{"formula": "Cu2Li3P2", "sg": "R-3m, rhombohedral", "xc": "GGA-PBEsol", "phonon-limited resistivity at 300 K [μΩ cm]": 16.0}
{"formula": "KZn4AsP2", "sg": "R-3m", "xc": "GGA-PBEsol", "mean electron effective mass [m_e]": 0.30}
{"formula": "YSrSb", "sg": "I4/mmm, tetragonal", "xc": "r2SCAN+rVV10", "remark": "the magnetic order is undecided", "largest atomic moment [μB]": 0.38, "magnetisation [T]": 0.09, "size of the spin polarisation at Fermi level [%]": 47, "lead of parallel spins over the best other order [meV per magnetic atom]": 3}
{"formula": "Ni2LiSi", "sg": "Fm-3m, cubic", "xc": "r2SCAN meta-GGA", "net magnetic moment [μB/atom]": 0.00}
{"formula": "Sn4BaTe5", "sg": "Immm, orthorhombic", "case": "temperature: 300", "xc": "PET-OMAD, anharmonic (SCPH), static frequency at 300 K (on a structure that the potential relaxed and DFT didn't)", "static frequency of the lowest optical mode at Γ at 300 K by SCPH in a learned potential [cm⁻¹]": 13}
{"formula": "In2Au2Li3Na", "sg": "P-4m2, tetragonal", "case": "wavelength: 633, thickness: 10", "xc": "PBEsol, for the best-conducting or the mean polarisation", "energy of the lowest plasmon for the best-conducting or the mean polarisation [eV]": 2.67}
{"formula": "AlPt2Sc", "sg": "P63/mmc, hexagonal", "xc": "r2SCAN meta-GGA", "net magnetic moment [μB/atom]": 0.00}
{"formula": "Cs2AlBS4", "sg": "C2", "xc": "r2SCAN+rVV10", "static dielectric constant": 7.3}